Simulation summary

Crystal & Space group & System & Theory & Result \\
\hline
zinc blende boron nitride & - & S_N–V_B pair, charge -1, spin 1/2, about C3v symmetry, nucleus: B with 3 N at 1.54 to 1.57 Å and 1 S at 1.84 Å, 1.84 Å from the atom with the most spin, mean of 3 alike & HSE06 & ¹¹B quadrupolar coupling constant CQ -0.34 MHz; asymmetry of the EFG tensor 0.24; Voronoi spin population of the atom 0.014 electrons; l = 1 component of the spin population in the atom's PAW sphere 0.001 electrons \\
4H-SiC & P63mc & B on Si's site next to Mg on Si's site, 4H polytype, charge -2, spin 1/2, on the quasi-cubic site of Si and the quasi-cubic site of Si, about C1 symmetry, nucleus: B with 4 C at 1.67 to 1.78 Å, part of the defect, 1.67 Å from the atom with the most spin & HSE06 & ¹¹B quadrupolar coupling constant CQ -0.50 MHz; asymmetry of the EFG tensor 0.80; Voronoi spin population of the atom -0.006 electrons; net s-electron spin within the atom's projector augmented-wave sphere -0.004 electrons; l = 1 component of the spin population in the atom's PAW sphere -0.009 electrons \\